Computed values

1. Fm-3m Ag(110) on P-3m1 BaMg2P2(10-11), fit 3: r2SCAN+rVV10 (remark: this method failed a lab check: work of separation) ideal work of separation (W_sep) 1.27 J/m^2
2. P-4m2 InGaSb2(100) [zincblende (110)] on R-3m RbLaS2(10-14): r2SCAN+rVV10 ideal work of separation (W_sep) 0.422 J/m^2, minimum distance across the interface d_min 2.64 Å, interfacial dipole 1.30 eV
3. Sr₃GeO(010) (Pnma) on top of Zr₃GeO₈(001) (I4̄2m): r2SCAN+rVV10 ideal work of separation (W_sep) 1.33 J/m^2, minimum distance across the interface d_min 1.75 Å, interfacial dipole -1.01 eV
4. Pt(001) on HfO2(111) (baddeleyite structure): r2SCAN+rVV10 (remark: this method failed a lab check: a work of adhesion's change between two substrates) separation work 1.34 J/m^2, work of adhesion (capped at twice the metal surface energy) 1.34 J/m^2, Young's contact angle 118 °
5. Y4GeN3 [P63/mmc]: r2SCAN total magnetic moment per atom 0.00 μB per atom
6. BaZrO₃(100) (Pm3̄m) on a CsGeI₃(112̄0) (R3m) substrate, fit 2: r2SCAN+rVV10 with HSE06 band edges valence-band edge of the film above that of the substrate -0.487 eV, conduction-band edge of the film above that of the substrate 3.12 eV
7. Fm-3m Na2S(110) on F-43m BAs(110): r2SCAN+rVV10 with HSE06 band edges valence-band edge of the film above that of the substrate -2.70 eV, conduction-band edge of the film above that of the substrate -0.869 eV
8. RuP₂(010) (Pnnm) on an AgAlSe₂(103) (I4̄2d) substrate: r2SCAN+rVV10 with HSE06 band edges valence-band edge of the film above that of the substrate 0.566 eV, conduction-band edge of the film above that of the substrate -0.700 eV
9. Fm-3m Al(111) on I-43d Bi4Si3O12(100), fit 3: r2SCAN+rVV10 minimum distance across the interface d_min 1.78 Å, interfacial dipole -0.120 eV
10. GaN(110) (F4̄3m) on top of AlAs(110) (F4̄3m): r2SCAN+rVV10 ideal work of separation (W_sep) 1.68 J/m^2, minimum distance across the interface d_min 1.86 Å, interfacial dipole -0.127 eV
11. LaZn(110) (Pm3̄m) on top of Ba₂HfS₄(001) (I4/mmm): r2SCAN+rVV10 (remark: this method failed a lab check: work of separation) ideal work of separation (W_sep) 0.902 J/m^2
12. I-42d CaGeN2(001) on Pnma Cs2S(100): r2SCAN+rVV10 ideal work of separation (W_sep) 0.694 J/m^2, minimum distance across the interface d_min 2.74 Å, interfacial dipole 2.31 eV
13. WN(0001) (P6̄m2) on top of MoS₂(0001) (P6₃/mmc), fit 2: r2SCAN+rVV10 minimum distance across the interface d_min 2.39 Å, interfacial dipole 0.345 eV
14. In₀.₀₆₂₅Al₀.₃₁₂₅Ga₀.₆₂₅As/InₓGa₁₋ₓAs (x = 0.3125), coherently strained to (001)-oriented In₀.₃₇₅Al₀.₆₂₅As: HSE06 + spin-orbit coupling conduction-band edge of the second layer above that of the first layer -0.453 eV, valence-band edge of the first layer above that of the second layer -0.104 eV, calculated band gap of the first layer 1.28 eV, calculated band gap of the second layer 0.719 eV
15. Pd(111) (Fm3̄m) on top of MnTe(0001) (P6₃/mmc): r2SCAN+rVV10 (remark: this method failed a lab check: work of separation) ideal work of separation (W_sep) 2.30 J/m^2
16. Pm-3m CoAl(110) on P63/mmc Ru(10-10): r2SCAN+rVV10 ideal work of separation (W_sep) 4.66 J/m^2, minimum distance across the interface d_min 2.17 Å, contact potential difference 0.164 eV
17. 2L-CuC₃NH₄I: r2SCAN+rVV10 (remark: this method failed a lab check: normal stiffness) normal stiffness per unit area 33.0 GPa/nm
18. YSi₂(112̄0) (P6/mmm) on top of W(111) (Pm3̄n): r2SCAN+rVV10 ideal work of separation (W_sep) 4.24 J/m^2, minimum distance across the interface d_min 2.43 Å, contact potential difference -0.638 eV
19. Cu₂MgSiS₄(110) (Pmn2₁) on a BaAgSb(101̄2) (P6₃/mmc) substrate: r2SCAN+rVV10 with HSE06 band edges valence-band edge of the film above that of the substrate -1.84 eV, conduction-band edge of the film above that of the substrate 0.910 eV
20. TiRu(110) (Pm3̄m) on top of TaC(100) (Fm3̄m), fit 2: r2SCAN+rVV10 ideal work of separation (W_sep) 3.49 J/m^2, minimum distance across the interface d_min 2.24 Å, contact potential difference 1.02 eV
21. Ra(100) (Im3̄m) on top of Ta₂Te₃(201̄) (C2/m): r2SCAN+rVV10 ideal work of separation (W_sep) 1.03 J/m^2, minimum distance across the interface d_min 3.33 Å, contact potential difference -2.51 eV
22. LaNi₂(100) (Fd3̄m) on top of Hf(0001) (P6₃/mmc), fit 2: r2SCAN+rVV10 ideal work of separation (W_sep) 3.29 J/m^2, minimum distance across the interface d_min 2.44 Å, contact potential difference -1.17 eV
23. NaYS₂(101̄4) (R3̄m) covered by TbAs(100) (Fm3̄m): r2SCAN+rVV10 with HSE06 band edges (remark: this method failed a lab check: a barrier's change between two metals on one substrate; 4f levels left out) electron Schottky barrier 0.796 eV, hole Schottky barrier 2.39 eV
24. VRh₂ [Cmcm, No. 63]: r2SCAN G 108 GPa, modulus of elasticity 283 GPa